Calculated properties

| Formula | Space group | Case | Functional | Density of states within about 0.4 eV of the Fermi level [states/eV per atom] |
|---|---|---|---|---|
| Y3Pd4 | R-3 | Ag substituting for Pd (site 2 of 3), 1 in 16 | DFT-r2SCAN | 0.526 |